Computed values

PET-OMat-S (machine-learned potential) run on Th2SiGeO8 (space group No. 119), Al-for-Ge substitution (Al_Ge), on 1 of 4 sublattice sites finished: substitution energy = -2.18 eV
SevenNet-0 (machine-learned potential) run on Pt3PdGeSi3 (space group No. 6), Sb-for-Si substitution (Sb_Si) (next to 1 Pd, 5 Pt and 2 Si), on 1 of 12 sublattice sites finished: substitution energy = 0.38 eV